BiInTe [P21/m], neutral tellurium vacancy defect by r2SCAN+rVV10 -> net magnetic moment of the vacancy supercell relative to the pristine supercell 0.00 μ_B
K2NiF4-type Sr2RuO4, neutral oxygen vacancy defect by r²SCAN -> net magnetic moment of the vacancy supercell relative to the pristine supercell 0.85 μ_B
ordered Mg0.2Zn0.8S [P3m1], neutral sulfur vacancy defect by r²SCAN -> net magnetic moment of the vacancy supercell relative to the pristine supercell 0.00 μ_B
Sc2TiN3 [P-3m1], neutral nitrogen vacancy defect by r²SCAN -> net magnetic moment of the vacancy supercell relative to the pristine supercell 0.00 μ_B